Simulation summary

| Formula | Symmetry | Functional | Result |
|---|---|---|---|
| HfVAu4 | P4/mmm | r²SCAN | mean Bader basin volume (Hf) 12.7 Å³; mean Bader basin volume (V) 10.9 Å³; mean Bader basin volume (Au) 20.5 Å³ |
| Ba3Bi2RuO9 | P-1 | r²SCAN | energy of formation -2.03 eV per atom |